Computed values

An isolated sheet of monoclinic SnI₂O₆F₂ (space group P2₁) (2 monolayers) was studied in rVV10 (remark: doubtful), where its ionization potential equals 7.32 eV.
rhombohedral SrMnF₆ (112̄0) (space group R3̄m) (10.7 Å thick film) was studied in r2SCAN+rVV10, where its ionization potential equals 9.00 eV.
monoclinic Ca₂AlBiO₆ (010) (space group P2₁/c) (5.6 Å thick film) was studied in HSE06, where its ionization potential equals 6.09 eV.
monoclinic Cs₃BAs₂ (110) (space group C2/c) (13.5 Å thick film) was studied in LDA, where its ionization potential equals 2.56 eV.
Within PBEsol, tetragonal ZrMoO₄ (110) (space group I4₁/amd) (5.3 Å thick film) is found to have an ionization potential of 3.77 eV.
Within LDA, orthorhombic Mg₂MnSe₃ (100) (space group Imm2) (4.2 Å thick film) (remark: not the ground state) is found to have an ionization potential of 5.73 eV.
Within optB88-vdW, the (010) surface of CsHgFCl2 (space group P21/m) (11.2 Å film) is found to have an ionization potential of 6.42 eV.
Experiment gives AgCl (Fm-3m) an ionisation energy of 6 eV (photoemission threshold). rhombohedral AgCl (112̄0) (space group R3m) (4.2 Å thick film) was studied in WC, where its ionization potential equals 6.01 eV.
orthorhombic Si₂GeSn (010) (space group Fmm2) (H-passivated thin film, t = 4.8 Å) was studied in r2SCAN, where its ionization potential equals 4.95 eV.
orthorhombic Cs₃H₂F (001) (space group Immm) (6.5 Å thick film) was studied in SCAN+rVV10, where its ionization potential equals 3.02 eV.
Ruddlesden-Popper Ba₂ZrO₄ (100) (8.3 Å thick film) was studied in WC, where its ionization potential equals 3.43 eV.
A sheet of Ta2W2S7Se (space group Cm) (1 layer) was studied in HSE06+D3(BJ) (remark: doubtful), where its ionization potential equals 6.09 eV.